Calculated properties

Compound; Space group; Case; Functional; Volume [Å³/atom]
Hf₃ZrS₄Se₄; P-3m1; -; r2SCAN+D3(BJ); 24
LaCoPtSi₂; P4/nmm; no spin; DFT-LDA; 16